First-principles data

formula & space group & system & functional & remark & substitutional energy [eV] \\
\hline
double perovskite Ba$_2$O$_6$SbSc & - & S substitutional on O, 1/24 substitution & HSE & doubtful: it includes the strain energy of another functional's geometry & 4.09 \\
ferroelectric LiNbO3 & R3c & Au substituting for Li, 1 in 8 & r2SCAN+D3(BJ) & doubtful: it includes the strain energy of another functional's geometry & 5.89 \\
Al$_2$N$_4$ScY & P2/m & Ti substitutional on Sc, 1/4 substitution & MACE-MPA-0 (machine-learned potential) & - & 0.77 \\
BiLa$_6$Sb$_3$Te$_2$ & P-1 & Ba substitutional on La (next to 1 Bi, 3 Sb and 2 Te), 1/18 substitution & HSE & - & 0.38 \\
β-CCuNS & P6$_3$mc & Nb substitutional on Cu, 1/8 substitution & SevenNet-0 (machine-learned potential) & - & -0.58 \\
K2LiAlH6 & Fm-3m & Ba substituting for K, 1 in 8 & r²SCAN & doubtful & 0.28 \\
Zr3Ir2NiZnAl2 & Cm & Hf substituting for Zr (site 1 of 2), 1 in 9 & HSE & - & 0.03 \\
In$_4$SbTe$_3$ & I4/mmm & Se substitutional on Te (site 2 of 2), 1/12 substitution & PET-OMAD-S (machine-learned potential) & - & -0.28 \\
LuO$_4$Ta & P2/c & P substitutional on O (4-fold site), 1/16 substitution & MACE-MPA-0 (machine-learned potential) & - & 7.32 \\
AlFe$_2$Si & P4/mmm & Cu substitutional on Fe, 1/16 substitution & r²SCAN & - & -0.04 \\
β-TeI & C2/m & Bi substituting for Te (5-fold site), 1 in 12 & TM & doubtful: it includes the strain energy of another functional's geometry & -0.10 \\
Au3In4Sn2 & P3m1 & Sb substituting for Sn (site 1 of 2), 1 in 8 & r²SCAN & doubtful & 0.32 \\